Crystal; Space group; System; Theory; Remark; Result; measured
2H delafossite CuAlO2; -; Fe dopant on an Al site (Fe_Al), 1 in 8; r2SCAN meta-GGA; -; "net spin magnetic moment per cell 5 μB; highest spin moment of any atom 4.003 μB"; -
SrMgAu; Pnma, #62; (010) surface, 6.7 Å film; PET-OMat-S (machine-learned potential); -; surface energy per unit area 0.61 J/m2; -
La2Rh3Ge; P63/mmc, #194; (10-10) surface, 9.7 Å film; HISS; doubtful: it includes the strain energy of another functional's geometry; surface energy per unit area 1.18 J/m2; -
ScCu2InO4; R-3m, #166; -; DFT (PBEsol); -; "lattice constant a 3.256 angstrom; lattice parameter c 34.33 angstrom"; -
PdGa3Sn; P21/m; (010) surface, 7.8 Å film; HSEsol; -; computed band gap E_g 0.00 eV; -
YCu2Zn3; P6/mmm, #191; Ti dopant on an Y site (Ti_Y), 1 in 6; r2SCAN meta-GGA; -; substitution energy 1.71 eV; -
TiTaAl; -; (10-10) film, about 8 Å thick, with Cd for the outermost Al; HSE06 hybrid DFT; -; computed band gap E_g 0.00 eV; -
ScTiIrCo; F-43m, #216; neutral Sc antisite on the Ir site (Sc_Ir), 32-atom cell, from the pure elements; SevenNet-0 (machine-learned potential); -; energy of formation 2.77 eV; -
TaNb7; I4/mmm, #139; neutral Nb antisite on the Ta site (Nb_Ta), 32-atom cell; HISS; -; density of states N(E) averaged over approximately E_F ± 0.4 eV 1.167 states/eV per atom; -
HfIr2In; I4/mmm, #139; (100) surface, 6.4 Å film; DFT (PBEsol); -; density of states N(E) averaged over approximately E_F ± 0.2 eV 0.780 states/eV per atom; -
InAl4P3Sb2; R3m, #160; (11-20) surface, 8.2 Å film; WC; -; EA 4.04 eV; -
Mg2Rh; I4/mmm, #139; -; DFT (PBEsol); -; density of states N(E) averaged over approximately E_F ± 0.4 eV 0.345 states/eV per atom; -
Zr2IrP; P-1, #2; Nb dopant on a Zr site (Nb_Zr) (next to 3 Ir and 4 P), 1 in 16; DFT (PBEsol); -; density of states N(E) averaged over approximately E_F ± 0.4 eV 0.683 states/eV per atom; -
FeIr4Al3; P4/mmm; neutral Fe vacancy, 32-atom cell, from the pure elements; HSE06 hybrid DFT; doubtful: it includes the strain energy of another functional's geometry; energy of formation 1.23 eV; -
Pd9CuBi2; P4/mmm, #123; neutral interstitial He (He_i), 24-atom cell; r2SCAN meta-GGA; -; maximum host-atom displacement 0.551 angstrom; -
NbCo2Al3; P4/mmm, #123; Zn dopant on an Al site (Zn_Al) (8-fold site), 1 in 12; HISS; -; density of states N(E) averaged over approximately E_F ± 0.4 eV 0.227 states/eV per atom; -
CaHfO3; R-3; -; DFT-LDA; doubtful: it includes the strain energy of another functional's geometry; ΔE_f -3.82 eV/atom; CaHfO3 (Pnma): formation enthalpy -425.1 kcal/mol (298 K)
Zr3NiO; Cmcm, #63; -; DFT (PBEsol); -; density of states N(E) averaged over approximately E_F ± 0.4 eV 0.686 states/eV per atom; -
MgAu2AgAl2; P-3m1, #164; (10-10) surface, 11.6 Å film; HSE06 hybrid DFT; doubtful; density of states N(E) averaged over approximately E_F ± 0.2 eV 0.247 states/eV per atom; -
Ti5Mo3; Pmm2, #25; -; SG4; -; ΔE_f -0.05 eV/atom; -
Sr2Ag6Sn; P-3m1, #164; (10-10) surface, 10.3 Å film; PET-MAD-S 1.6 (machine-learned potential); -; surface energy per unit area 0.72 J/m2; -
SnSb4Te7; P-3m1, #164; Pb dopant on a Sb site (Pb_Sb) (site 1 of 2), 1 in 12; vdW-DF-cx; doubtful: it includes the strain energy of another functional's geometry; substitution energy -0.43 eV; -
ScAg2InO4; P-3m1, #164; (10-10) surface, 8.4 Å film; r2SCAN meta-GGA; -; surface energy per unit area 0.85 J/m2; -
ZrNb2N; P4/nmm, #129; (100) surface, 6.6 Å film; MS0; -; density of states N(E) averaged over approximately E_F ± 0.2 eV 0.922 states/eV per atom; -
Mo2SeS3; Pm, #6; sheet, 1 layer; HSE06+D3; doubtful; ionisation energy 6.38 eV; -
cubic Laves phase YbNi2; -; -; r2SCAN meta-GGA; -; density of states N(E) averaged over approximately E_F ± 0.4 eV 0.731 states/eV per atom; -
LaScHfPt2; F222, #22; -; r2SCAN meta-GGA; -; "lattice constant a 6.460 angstrom; unit cell dimension b 6.463 angstrom; lattice parameter c 10.97 angstrom; volumetric mass density 10.91 g cm⁻³; mean nearest-neighbour (NN) spacing 2.839 angstrom; mean Hf–neighbor distance (4 nearest neighbors) 2.684 angstrom"; -
Zr3O2; R-3c, #167; (10-11) surface, 11.5 Å film; r2SCAN+D3(BJ); -; density of states N(E) averaged over approximately E_F ± 0.2 eV 0.485 states/eV per atom; -
HfTiNiSi2; I-4m2; (100) surface, 5.7 Å film; GAM; doubtful: it includes the strain energy of another functional's geometry; surface energy per unit area 1.99 J/m2; -
Sn3GeSi12; Cm, #8; In dopant on a Sn site (In_Sn) (next to 3 Si and 1 Sn), 1 in 9; TASK; doubtful: the average over energy may be far from the value at the Fermi level itself, and can even change the other way; density of states N(E) averaged over approximately E_F ± 0.4 eV 0.048 states/eV per atom; -
Hf2Nb2CN2; C2, #5; P dopant on a C site (P_C), 1 in 5; OFR2; -; density of states N(E) averaged over approximately E_F ± 0.4 eV 0.426 states/eV per atom; -
Ni2AuCu; I-4m2, #119; (100) surface, 3.7 Å film; DFT-LDA; doubtful; magnetization M 0.22 Bohr magnetons per atom; -